First-principles data

Within DFT-HSE06, a defect pair of hafnium-site tantalum and hafnium-site strontium (TaHf–SrHf) in orthorhombic hafnia (Pca21, No. 29) is found to have a metastable (−1/0) level relative to the valence band maximum of 0.91 eV, a metastable (−1/0) level's depth below the conduction band minimum of 5.18 eV, a metastable (−3/−2) level relative to the valence band maximum of 5.53 eV and a metastable (−3/−2) level's depth below the conduction band minimum of 0.55 eV.